First-principles data

compound  symmetry  system  functional  remark  result
PdAu  R-3m  +1.2% uniaxial strain along [1-100]  rev-vdW-DF2  doubtful: the average over energy may be far from the value at the Fermi level itself, and can even change the other way  density of states within about 0.2 eV of the Fermi level 0.675 states/eV per atom
Ta3Hf2C5  C2/m  -  DFT-PBEsol  -  density of states within about 0.2 eV of the Fermi level 0.269 states/eV per atom
B2 RuAl  Pm-3m  [001] axis strained uniaxially by +1.6%  revPBE  -  density of states within about 0.2 eV of the Fermi level 0.840 states/eV per atom; mean Fermi velocity 5.273 10⁵ m/s; energy relative to the unstrained cell 2.331 meV/atom; uniaxial stress, positive in tension 3.313 GPa
FeNiB2  Pmc21  +2.25% [001]/[010] shear strain  DFT-PBE  doubtful  density of states within about 0.2 eV of the Fermi level 0.216 states/eV per atom
GeCSi6  Cm  -2.4% biaxial strain in the (100) plane  optB88-vdW  -  density of states within about 0.2 eV of the Fermi level 0.096 states/eV per atom; energy relative to the unstrained cell 13.77 meV/atom; mean in-plane stress, positive in tension -4.978 GPa
Cd2Mg2S3Te  Pmmm  at p = 8 GPa  r²SCAN+D4  -  density of states within about 0.2 eV of the Fermi level 0.052 states/eV per atom
CaPd5  P6/mmm  at the lattice parameters of CaCu5  DFT-PBE  -  density of states within about 0.2 eV of the Fermi level 0.710 states/eV per atom; shear modulus (Hill average) 96.72 GPa; Young's modulus (Hill average) 259.5 GPa; elastic constant C11 339.7 GPa; elastic constant C12 194.1 GPa; elastic constant C13 230.3 GPa
HgGeSeTe  P4/mmm  at the lattice parameters of HgSnSeTe  DFT-PBEsol  -  density of states within about 0.2 eV of the Fermi level 0.321 states/eV per atom; mean Fermi velocity 6.099 10⁵ m/s
WPBr  P-6m2  -  DFT (LDA)  -  density of states within about 0.2 eV of the Fermi level 0.806 states/eV per atom
SrCu2O3  Cmmm  at p = 3 GPa  optB88-vdW  -  density of states within about 0.2 eV of the Fermi level 0.313 states/eV per atom
TaWS3Te  P3m1  -  r²SCAN+rVV10  -  density of states within about 0.2 eV of the Fermi level 0.428 states/eV per atom
BaPt5  P6/mmm  -  rSCAN  -  density of states within about 0.2 eV of the Fermi level 0.539 states/eV per atom
Ca2ZnGe3H2  Pm  -0.8% (100) biaxial strain  DFT-PBE  -  density of states within about 0.2 eV of the Fermi level 0.030 states/eV per atom; energy relative to the unstrained cell 1.235 meV/atom; mean in-plane stress, positive in tension -1.195 GPa
TiMoRu6  P-6m2  +0.8% (11-20) biaxial strain  DFT-PBEsol  -  density of states within about 0.2 eV of the Fermi level 1.277 states/eV per atom; energy relative to the unstrained cell 2.348 meV/atom; mean in-plane stress, positive in tension 3.721 GPa
Nb2SiN  P4/mmm  -  DFT-PBEsol  -  density of states within about 0.2 eV of the Fermi level 0.605 states/eV per atom; mean Fermi velocity 5.545 10⁵ m/s
NiPdGe2  Pmn21  -4.5% biaxial strain in the (001) plane, other dimensions held  DFT-r2SCAN  -  density of states within about 0.2 eV of the Fermi level 0.269 states/eV per atom; energy relative to the unstrained cell 72.17 meV/atom; mean in-plane stress, positive in tension -19.22 GPa
ZnGeSe2  P4mm  at the lattice parameters of SnGeSe2  r²SCAN+rVV10  -  density of states within about 0.2 eV of the Fermi level 0.181 states/eV per atom; mean Fermi velocity 5.254 10⁵ m/s
PdNi  R-3m  +1.5% (0001) biaxial strain  DFT-PBEsol  -  density of states within about 0.2 eV of the Fermi level 1.589 states/eV per atom; mean Fermi velocity 2.894 10⁵ m/s; spin polarisation near the Fermi level -76.54 %; largest spin moment on one atom 0.792 μB; energy relative to the unstrained cell 6.178 meV/atom; mean in-plane stress, positive in tension 5.248 GPa
KEuHfWO6  F-43m  -  PBE+U  doubtful  density of states within about 0.2 eV of the Fermi level 0.207 states/eV per atom; spin polarisation near the Fermi level 0.69 %
TaTiC2  P4/mmm  -  DFT-r2SCAN  -  density of states within about 0.2 eV of the Fermi level 0.277 states/eV per atom; mean Fermi velocity 7.450 10⁵ m/s
Mn6Cu2CO  P4/mmm  -  DFT-PBE  -  density of states within about 0.2 eV of the Fermi level 0.658 states/eV per atom; spin polarisation near the Fermi level -11.54 %; largest spin moment on one atom 3.145 μB
BiFeTe3  Pm-3m  -  DFT-PBE  -  density of states within about 0.2 eV of the Fermi level 1.017 states/eV per atom; spin polarisation near the Fermi level -30.81 %; largest spin moment on one atom 2.303 μB
Ti3MoN2  Imm2  -  revTPSS  -  density of states within about 0.2 eV of the Fermi level 0.709 states/eV per atom
Ti2NbVSi4  Pmm2  -  revPBE  -  density of states within about 0.2 eV of the Fermi level 0.622 states/eV per atom